DFT results

According to r2SCAN+rVV10, a free-standing fluorite (Fm-3m) CeO2(111) slab with 5 cation layers (bare slab, in-plane cell relaxed, areas from the unrelaxed cell) (remark: this method missed its lab check) has a relative change in interlayer spacing from the bulk value for cation layers 1 and 2 (layer 1 at the surface, mean of the two faces) of 1.2 % and a relative change in interlayer spacing from the bulk value for cation layers 2 and 3 (layer 1 at the surface, mean of the two faces) of 1.9 %.
At the r2SCAN+rVV10 level, a free-standing 6-cation-layer film of hexagonal P-3m1 La2O3 with (01-11) faces ((2×1) cell, 3 × (O replaced by 2 F) on each face per 55 Å² cell, indexed on a 3.9 × 3.9 × 6.1 Å cell) (remark: not checked against measurements) shows a relative change in interlayer spacing from the bulk value for cation layers 1 and 2 (layer 1 at the surface, mean of the two faces) of 2.8 %, a relative change in interlayer spacing from the bulk value for cation layers 2 and 3 (layer 1 at the surface, mean of the two faces) of 1.8 % and a relative change in interlayer spacing from the bulk value for cation layers 3 and 4 (layer 1 at the surface, mean of the two faces) of -0.3 %.
At the r2SCAN+rVV10 level, a T-phase (P42/nmc) Hf0.5Zr0.5O2 (110) film with 6 layers of metal ions and vacuum on both sides (2 peroxo-type O adatom(s) per 26 Å² surface cell on each side, layer-by-layer Hf/Zr ordering, indices of the 3.6 × 3.6 × 5.2 Å bulk cell) (remark: not checked against measurements; it may have no barrier to the lower form; only metastable) shows a relative change in interlayer spacing from the bulk value for cation layers 1 and 2 (layer 1 at the surface, mean of the two faces) of -0.6 %, a relative change in interlayer spacing from the bulk value for cation layers 2 and 3 (layer 1 at the surface, mean of the two faces) of 0.0 % and a relative change in interlayer spacing from the bulk value for cation layers 3 and 4 (layer 1 at the surface, mean of the two faces) of 0.0 %.
According to r2SCAN+rVV10, a free-standing (101) film of 8 cation layers cut from polar orthorhombic (Pca21) HfO2 (polar axis c, with 1 × (O replaced by 2 Cl) on each face per 36 Å² cell) (remark: not checked against measurements; it may have no barrier to the lower form; only metastable) has a relative change in interlayer spacing from the bulk value for cation layers 1 and 2 (layer 1 at the positive face of the polarisation) of -11.8 %, a relative change in interlayer spacing from the bulk value for cation layers 2 and 3 (layer 1 at the positive face of the polarisation) of 4.0 %, a relative change in interlayer spacing from the bulk value for cation layers 3 and 4 (layer 1 at the positive face of the polarisation) of 3.3 %, a relative change in interlayer spacing from the bulk value for cation layers 4 and 5 (layer 1 at the positive face of the polarisation) of 1.5 %, a relative change in interlayer spacing from the bulk value for cation layers 5 and 6 (layer 1 at the positive face of the polarisation) of 0.3 % and a relative change in interlayer spacing from the bulk value for cation layers 6 and 7 (layer 1 at the positive face of the polarisation) of 5.9 %.
At the r2SCAN+rVV10 level, a free-standing wurtzite (P6_3mc) ZnO(0001) slab with 10 cation layers (2×2 supercell, 2 OH⁻ adsorbed on the positive surface and as many H⁺ on the negative surface per 36 Å² cell) (remark: not checked against measurements) shows a relative change in interlayer spacing from the bulk value for cation layers 1 and 2 (layer 1 at the positive face of the polarisation) of 0.9 %, a relative change in interlayer spacing from the bulk value for cation layers 2 and 3 (layer 1 at the positive face of the polarisation) of 0.0 %, a relative change in interlayer spacing from the bulk value for cation layers 3 and 4 (layer 1 at the positive face of the polarisation) of 0.2 %, a relative change in interlayer spacing from the bulk value for cation layers 4 and 5 (layer 1 at the positive face of the polarisation) of 0.2 %, a relative change in interlayer spacing from the bulk value for cation layers 5 and 6 (layer 1 at the positive face of the polarisation) of 0.3 % and a relative change in interlayer spacing from the bulk value for cation layers 6 and 7 (layer 1 at the positive face of the polarisation) of 0.2 %.
According to r2SCAN+rVV10, a free-standing (101) slab of polar orthorhombic (Pca21) ZrO2 with 8 cation layers (polar c axis, 2 N substituting 3 O, 1 times on each face per 37 Å² cell, positive and negative faces as set by the polarization at the cut) (remark: not checked against measurements; the film left that phase as it relaxed, and what it became depends on the search) has a relative change in interlayer spacing from the bulk value for cation layers 1 and 2 (layer 1 at the positive face of the polarisation) of -18.7 %, a relative change in interlayer spacing from the bulk value for cation layers 2 and 3 (layer 1 at the positive face of the polarisation) of 6.2 %, a relative change in interlayer spacing from the bulk value for cation layers 3 and 4 (layer 1 at the positive face of the polarisation) of 5.3 %, a relative change in interlayer spacing from the bulk value for cation layers 4 and 5 (layer 1 at the positive face of the polarisation) of 5.5 %, a relative change in interlayer spacing from the bulk value for cation layers 5 and 6 (layer 1 at the positive face of the polarisation) of 5.3 % and a relative change in interlayer spacing from the bulk value for cation layers 6 and 7 (layer 1 at the positive face of the polarisation) of 6.3 %.